| Formula | Space group | Functional | Product of λ and the phonons' mean square energy [meV²] | Logarithmic mean energy of the phonons that couple in r2SCAN, with any correction for spin-orbit coupling [meV] |
|---|---|---|---|---|
| Sc3MgRu2 intermetallic | P4/mmm, no. 123 | r²SCAN | 120 | 18.5 |